Computed values

According to DFT-PBEsol, Cu self-diffusion along the Σ7 (111) twist grain boundary in fcc Cu (remark: the same calculation in r2SCAN missed its lab check) has a Cu vacancy formation energy of 0.82 eV and an E^f_SIA (Cu) of 2.47 eV.